DFT results

rhombohedral LaB3C3 [R3m, No. 160]; LDA; calculated bandgap: 0.00 eV